Calculated properties

We ran vdW-DF-cx on Cs2AgF4 in Cmce, No. 64 and found that its spin moment of Ag is 0.43 μB.